Calculated properties

Within GGA-PBEsol, a (100) slab of Sc5GeS5 (≈11-Å-thick layer, indices in the ordered crystal's lattice basis) is found to have a density of states within about 0.2 eV of the Fermi energy of 0.340 states/eV per atom.

A (110)-oriented surface of VRuIrGa (F-43m) (t_film = 4.2 Å) was studied in BEEF-vdW, where its density of states within about 0.2 eV of the Fermi energy equals 0.663 states/eV per atom.

Within TM, YPo (Fm-3m) is found to have a density of states within about 0.2 eV of the Fermi energy of 0.697 states/eV per atom and a Fermi-surface average of vF of 6.687 10⁵ m/s.

Within HSE06, a (100)-oriented surface of CaRhNiSi2 (I-4m2) (t_film = 4.0 Å) is found to have a density of states within about 0.2 eV of the Fermi energy of 0.390 states/eV per atom.

Within r²SCAN+D3(BJ)-ATM, a (11-20)-oriented surface of Ti4GaC2Se (P-6m2) (t_film = 6.3 Å) is found to have a density of states within about 0.2 eV of the Fermi energy of 0.526 states/eV per atom.

A (001) slab of Au2Ga5 (thickness ≈ 10 Å, indices referred to the ordered cell, Hg substituted for the outermost Au) was studied in HISS, where its density of states within about 0.2 eV of the Fermi energy equals 0.287 states/eV per atom.

Within optPBE-vdW, a (100)-oriented surface of Rh3Ni (I4/mmm) (t_film = 5.6 Å) is found to have a density of states within about 0.2 eV of the Fermi energy of 1.730 states/eV per atom, a near-EF spin polarization of 0.75 % and a maximum site-projected spin moment of 0.368 Bohr magnetons.

A (110) slab of RhPt4 (film thickness ~9 Å, {210}-oriented with respect to the parent cubic axes, Pd in place of the outermost Pt) was studied in PBEsol+SOC, where its density of states within about 0.2 eV of the Fermi energy equals 1.634 states/eV per atom.

Within r²SCAN+D3(BJ)-ATM, a (001)-oriented surface of NbVMo3 (Cmcm) (t_film = 6.6 Å) is found to have a density of states within about 0.2 eV of the Fermi energy of 1.024 states/eV per atom.

La4YSe5 (I4/m) was studied in HSE06, where its density of states within about 0.2 eV of the Fermi energy equals 0.448 states/eV per atom.

Within GGA-PBEsol, a (010) slab of HfAuN (thickness ≈ 10 Å, indices referred to the ordered cell, Hg substituted for the outermost Au) is found to have a density of states within about 0.2 eV of the Fermi energy of 0.209 states/eV per atom.

Within GGA-PBEsol, a (11-20)-oriented surface of Ti3NbC2N2 (R3m) (t_film = 4.6 Å) is found to have a density of states within about 0.2 eV of the Fermi energy of 0.491 states/eV per atom.

Within r²SCAN, a (101)-oriented surface of BaRh2Ge2 (I4/mmm) (t_film = 11.8 Å) is found to have a density of states within about 0.2 eV of the Fermi energy of 0.561 states/eV per atom.

Within PBEsol+D3(BJ), RbNaHgF6 (P312) (remark: doubtful: the cell's symmetry or starting geometry may have kept it from a lower structure) is found to have a density of states within about 0.2 eV of the Fermi energy of 1.224 states/eV per atom.

Within r²SCAN+rVV10, a (100)-oriented surface of TiCuGeSi (P4/nmm) (t_film = 9.0 Å) is found to have a density of states within about 0.2 eV of the Fermi energy of 0.618 states/eV per atom.

A (110)-oriented surface of Co4PdNi (Amm2) (t_film = 5.4 Å) was studied in GGA-PBEsol, where its density of states within about 0.2 eV of the Fermi energy equals 1.204 states/eV per atom, its near-EF spin polarization equals -64.51 % and its maximum site-projected spin moment equals 1.902 Bohr magnetons.

A (100)-oriented surface of YTi2Ir2 (I4/mmm) (t_film = 4.2 Å) was studied in r²SCAN, where its density of states within about 0.2 eV of the Fermi energy equals 1.095 states/eV per atom.

Within HSE06, MnCoSn4 (I422) is found to have a density of states within about 0.2 eV of the Fermi energy of 0.330 states/eV per atom, a near-EF spin polarization of -8.26 % and a maximum site-projected spin moment of 3.649 Bohr magnetons.

Within r²SCAN, a (101) film of RhSn2 (about 11 Å thick, with Ga for the outermost Sn) is found to have a density of states within about 0.2 eV of the Fermi energy of 0.501 states/eV per atom.

Within r²SCAN+rVV10, RuNi2Ga3 (P4/mmm) is found to have a density of states within about 0.2 eV of the Fermi energy of 0.349 states/eV per atom.

Au2AgInSb (P3m1) was studied in LDA, where its density of states within about 0.2 eV of the Fermi energy equals 0.369 states/eV per atom.

Within GGA-PBEsol, a (110)-oriented surface of MgLa3Y2 (P4/mmm) (t_film = 10.3 Å) is found to have a density of states within about 0.2 eV of the Fermi energy of 1.612 states/eV per atom.

Ta5Rh4Pd (P4/mmm) was studied in HSE06, where its density of states within about 0.2 eV of the Fermi energy equals 0.622 states/eV per atom.

Within GGA-PBEsol, ordered LaIn0.5Ga0.5 (Fm-3m) is found to have a density of states within about 0.2 eV of the Fermi energy of 0.656 states/eV per atom, a Fermi-surface average of vF of 3.144 10⁵ m/s, a Hill shear modulus of 24.55 GPa, a Young's modulus E in the Hill approximation of 64.25 GPa, a c11 of 71.94 GPa and a c12 of 47.96 GPa.